Computed values

Ca₅Ir in No. 62, r2SCAN structure, axes c < a < b
functional: HSE06 + Boltzmann transport with a constant mean free path
remark: the same calculation in r2SCAN missed its lab check
Hall carrier concentration nH at 295 K (from the magnitude of the mean RH): 0.944 ×10²² cm⁻³
μH(295 K) per nm of mean free path: 2.32 cm²/Vs

Ni3Pb2S2 in R-3m, r2SCAN structure
functional: LAK + Boltzmann transport with a constant mean free path
remark: the same calculation in r2SCAN missed its lab check
Hall carrier concentration nH at 295 K (from the magnitude of the mean RH): 1.54 ×10²² cm⁻³
μH(295 K) per nm of mean free path: 1.30 cm²/Vs